First-principles data

The gallium-vacancy pair (Ga_Si–V_C) in 4H-SiC (4H polytype, charge 0, spin 1/2, on the hexagonal site of Si and the quasi-cubic site of C, about Cs symmetry, nucleus: C with 4 Si at 1.88 to 1.91 Å, 1.89 Å from the atom with the most spin) was studied in HSE, where its smallest-magnitude principal value of the ¹³C hyperfine tensor equals 21.9 MHz, its principal ¹³C hyperfine coupling constant of intermediate magnitude equals 22.3 MHz, its ¹³C hyperfine tensor eigenvalue with the largest absolute value equals 28.8 MHz and its core-polarization contribution to the ¹³C isotropic hyperfine coupling constant equals -1.44 MHz.
Within RPBE on r²SCAN+rVV10 geometries, wurtzite Ga0.67Sc0.33N(0001) sandwiched between short-circuited Re(0001) electrodes (8 cation planes thick, ordered alloy with zigzag chains of the rarer cation, hcp Re strained to fit the film, single domain) (remark: the same calculation in r2SCAN+rVV10 missed its lab check; an interface reacted; includes any change in the interface's bonding) is found to have an n-type SBH difference between polarization states (away from minus toward the electrode) of -0.14 eV.
Within rev-vdW-DF2, the surface reaction CH3CH2OH_ads → CH3CHOH_ads + H_ads on Ru(0001) with 4.9 × 10¹⁴ cm⁻² of preadsorbed C2H5 (1.02 nm² cell) (remark: not checked against measurements; the layer has a lower arrangement that the search missed; the search may have missed a lower arrangement of the layer) is found to have a surface reaction energy ΔE, each adsorbate in its own cell of 0.27 eV.
the aqueous cleavage of the Si-O bond of Si(OH)3-OB(OH)3⁻ (a cluster model of borosilicate glass) by HF with HCl (3 further explicit waters, etchant at 1 mol/L, its parts already together, associative path) was studied in ωB97M-V/SMD//B3LYP-D4 (remark: this method missed its lab check), where its in vacuo electronic energy contribution to the free energy of activation at 25 °C equals 11.1 kJ mol⁻¹, its implicit-solvent correction to the activation free energy at 25 °C equals 21.1 kJ mol⁻¹, its zero-point correction to the Gibbs free energy barrier at 25 °C equals 3.3 kJ mol⁻¹, its thermal contribution to the activation enthalpy (excluding zero-point energy) at 25 °C equals -2.5 kJ mol⁻¹ and its −TΔS‡ at 25 °C equals 7.2 kJ mol⁻¹.
Within r²SCAN with HSE06 band edges, cadmium on the strontium site (Cd_Sr) in cubic TiSrO3 in Pm-3m (remark: the carriers may be the host's own; a charge may not be stable) is found to have a most positive stable charge state of 2 e.
Within r²SCAN, ruthenium on the zirconium site (Ru_Zr) in orthorhombic ZrPbO3 (remark: the spin is unsure) is found to have an unpaired electron count at charge -2 of 0.0, a Ru local moment for q = +3 (PAW sphere) of 0.76 μ_B, a Ru local moment for q = +2 (PAW sphere) of 1.43 μ_B, a Ru local moment for q = +1 (PAW sphere) of 2.02 μ_B, a Ru local moment for q = 0 (PAW sphere) of 1.50 μ_B and a Ru local moment for q = -1 (PAW sphere) of 0.84 μ_B.
Within HSE06+D3(BJ)//r²SCAN+rVV10, an isolated Ga adatom on the bare AlN(10-10) surface (remark: the same calculation in r2SCAN+rVV10 missed its lab check on metal adatoms; D3's coefficients switch near this geometry) is found to have an adsorption energy referenced to the isolated gas-phase atom (negative if bound) of -2.386 eV.
Boron on the oxygen site (B_O) in wurtzite BeO (charge -3, no free-carrier scattering, 1e20 defects/cm³, 300 K, relaxation-time approximation) was studied in HSE06 (partly with r²SCAN force constants) + T-matrix and Boltzmann transport (remark: the same calculation in r2SCAN missed its lab check on dopants that give free carriers; the defect's scattering is probably a little low), where its frequency below which phonons contribute 50% of κL equals 5.6 THz and its phonon mean free path at 50% cumulative thermal conductivity equals 110 nm.
A vacancy on the silicon sublattice (V_Si) in ZrSiO4 in I41/amd (net spin 2 μB at charge 0 and 1 μB at charge -1) was studied in HSE (remark: the same atoms are lower as another defect; such values missed their lab check), where its photoluminescence linewidth at 0 K for recombination of a conduction-band electron with the defect in charge state 0 equals 0.65 eV and its full width at half maximum of the emission band at 0 K for hole capture at charge -1 equals 0.56 eV.
Within r²SCAN+rVV10, the reaction Hf* + Cl* + CH3COOH(g) → Hf(CH3COO)* + HCl(g) at a top Hf atom (originally bonded to 4 O and 3 Cl) on Cl-terminated m-HfO2(-111) (9.2 Cl nm⁻²) (1.31 nm² cell) (remark: not checked against measurements; includes the strain of a crowded layer; may include a rearrangement of the surface) is found to have a reaction energy for uptake of the ligand of -0.97 eV.
Within RPBE on r²SCAN+rVV10 geometries, an MFM capacitor at V = 0 (film: Pca21 HfO2 (001), both electrodes: W (110)) (8 cation planes thick, bcc W strained to fit the film, abrupt single-domain model, polarization counted from cubic fluorite, with 1/2 H added for each outermost cation at its top interface) (remark: not checked against measurements) is found to have a ΔΦBn (mean of top and bottom interfaces, up minus down polarization) of -0.14 eV and an energy difference between polarization states (up minus down) of -0.09 J m⁻².
Lead on the cadmium site (Pb_Cd) in wurtzite CdS in P63mc (with the pure elements as reservoirs) was studied in HSE (remark: not checked against measurements), where its formation energy with the Fermi level at midgap equals 1.25 eV, its q minimizing the formation energy E_f(q) at EF = Eg/2 above the VBM equals 0.00 e, its E_f(q = +2, EF = E_VBM) equals -0.09 eV, its E_f(q = +1, EF = E_VBM) equals 0.39 eV and its E_f(q = 0, EF = E_VBM) equals 1.25 eV.